Calculations on model 2 of an O vacancy with added 2 H near the a-SiO2/a-InGaZnO4 interface (2.3 Å into the amorphous InGaZnO4 from interface 1) with HISS (remark: one site in one model; one charge is only metastable; the glass itself may hold the carrier; the same calculation in HSE06 missed its lab check) yield a transition level above valence band of amorphous InGaZnO4 (+2/+1) of 3.92 eV.
Calculations on V_O with 2 N substituting for 2 adjacent O, near the amorphous Al2O3/amorphous InGaZnO4 interface (0.2 Å into the amorphous InGaZnO4 from interface 1) with r2SCAN meta-GGA (remark: one site in one model; one charge is only metastable; the defect moves or rebonds away from this site; includes a wider rearrangement of the stack; the same calculation in HSE06 missed its lab check) yield a transition level above valence band of amorphous InGaZnO4 (+3/+2) of 1.66 eV and a transition level above valence band of amorphous InGaZnO4 (+2/+1) of 1.69 eV.
Calculations on interstitial oxygen near the interface between amorphous HfO2 and the underlying amorphous InGaZnO4 (3.9 Å into the amorphous HfO2 from interface 1, bonded to 3 Hf + 1 O at charge +2, bonded to 3 Hf at charge -2) with TASK (remark: one site in one model; a metastable level in HSE06; the glass itself may hold the carrier; includes a wider rearrangement of the stack; the defect moves or rebonds away from this site; not converged with the cell's size; its depth differs with its charge; the same calculation in HSE06 missed its lab check) yield a transition level above valence band of amorphous InGaZnO4 (0/-2) of 1.51 eV.